{"formula": "reaction Ru(CH₃)F₄* + H* → RuF₄* + CH₄* on the Ru(0001) surface", "xc": "harmonic transition-state theory on r2SCAN+rVV10//rev-vdW-DF2", "remark": "the same calculation in rev-vdW-DF2 missed its lab check on barriers", "log10 of the forward rate constant in s⁻¹ at 200 °C, per site at unit coverages": -3.2, "log10 of the forward rate constant in s⁻¹ at 300 °C, per site at unit coverages": -0.3, "log10 of the forward rate constant in s⁻¹ at 400 °C, per site at unit coverages": 1.8, "log10 of the reverse rate constant in s⁻¹ at 300 °C, per site at unit coverages": -1.5}